First-principles data

NbPd2P2 (space group P-3m1, trigonal)
functional: hybrid DFT (HSE06)
remark: doubtful: it includes the strain energy of another functional's geometry
formation enthalpy: -0.66 eV/atom

BaSn2S3 (space group I4/mmm)
functional: hybrid DFT (HSE06)
formation enthalpy: -0.95 eV/atom

TaRuNiAl (space group F-43m)
functional: rMS-RPBEl
formation enthalpy: -0.50 eV/atom

RuSi (space group Pnma, orthorhombic)
functional: PET-OMat-S (machine-learned potential)
formation enthalpy: -0.56 eV/atom
expt.: RuSi (phase not stated): formation enthalpy = -84.5 kJ/mol (298 K)

SrGaPO (space group P3m1, trigonal)
functional: PBEsol+D3(BJ)
formation enthalpy: -1.64 eV/atom

YPtNi (space group Imma, orthorhombic)
functional: r2SCAN+rVV10
formation enthalpy: -0.86 eV/atom

Ta5Nb3Pt4 (space group I4mm)
functional: hybrid DFT (HSE06)
formation enthalpy: -0.54 eV/atom

Co5Al4Sn (space group P4/mmm, tetragonal)
functional: DFT (r2SCAN)
formation enthalpy: -0.33 eV/atom

Cd4Pb2Se3STe2 (space group C2, monoclinic)
functional: hybrid DFT (HSE06)
formation enthalpy: -0.55 eV/atom

CrAuTe4 (space group P2/m, monoclinic)
functional: DFT (PBEsol)
remark: not the ground state
formation enthalpy: -0.11 eV/atom

TlAu2Sb (space group Pm, monoclinic)
functional: SevenNet-0 (machine-learned potential)
formation enthalpy: -0.06 eV/atom

Ra2YBiO6 (space group C2/m, monoclinic)
functional: DFT (PBEsol)
formation enthalpy: -2.46 eV/atom

Co4Ni (space group I4/m, tetragonal)
functional: DFT (r2SCAN)
formation enthalpy: -0.01 eV/atom

CrAgTe4 (space group P2/m)
functional: PET-OMat-S (machine-learned potential)
remark: not the ground state
formation enthalpy: -0.11 eV/atom

KYSe2 (space group P-3m1, trigonal)
functional: hybrid DFT (HSE06)
formation enthalpy: -1.96 eV/atom

CdHgZn2Se4 (space group Amm2, orthorhombic)
functional: DFT (r2SCAN)
formation enthalpy: -0.66 eV/atom

HfTi2Zn3 (space group P4/mmm, tetragonal)
functional: PET-OMat-S (machine-learned potential)
formation enthalpy: -0.20 eV/atom

Sr2Cu (space group Pnnm, orthorhombic)
functional: hybrid DFT (HSE06)
formation enthalpy: 0.01 eV/atom

Hg4Zn4Se7S (space group P1, triclinic)
functional: DFT-LDA
formation enthalpy: -0.45 eV/atom

Mn2PtNi9 (space group P-3m1)
functional: AM05
remark: doubtful: it includes the strain energy of another functional's geometry
formation enthalpy: -0.06 eV/atom

Cu6BSn2 (space group Fm-3m, cubic)
functional: DFT (r2SCAN)
formation enthalpy: 0.23 eV/atom

AuAsS2 (space group Pm)
functional: BEEF-vdW
formation enthalpy: -0.03 eV/atom

AgCu2AsS4 (space group Pmn21, orthorhombic)
functional: DFT (r2SCAN)
formation enthalpy: -0.26 eV/atom

Pd9Mg2Zn (space group P-3m1, trigonal)
functional: DFT (r2SCAN)
formation enthalpy: -0.42 eV/atom